Formula & Space group & Case & Method & Result \\
\hline
HfTa3V8 & P3m1 & neutral Ta-on-vanadium antisite defect (Ta(V)) (site 3 of 4), 36-atom supercell & r²SCAN & mean outward shift of the defect site's first shell of neighbours 0.041 Å; largest shift of a host atom 0.070 Å \\
TaRu2Rh & P4/mmm & - & r²SCAN+rVV10 & density of states within about 0.4 eV of the Fermi level 0.892 states/eV per atom \\
Cs2ZrCl4Br2 & C2/m & neutral Br monovacancy (V(Br)), 36-atom supercell & HSE06 & calculated widest gap near the Fermi level 3.723 eV; calculated gap between filled and empty levels 0.715 eV; net spin moment of the cell 1 μB; largest spin moment on one atom 0.674 μB \\
La2PbTiO6 & R3 & F substituting for O (site 1 of 2), 1 in 24 & r²SCAN & net spin moment of the cell 0.999 μB; largest spin moment on one atom 0.261 μB \\